First-principles data

r²SCAN+rVV10 run on CaY₂Te₄ (space group R-3m), element: Te finished: E_f(V_Te) at the surface = 3.70 eV
r2SCAN meta-GGA run on V₅S₆ (space group P-31c) finished: computed energy band gap = 0.00 eV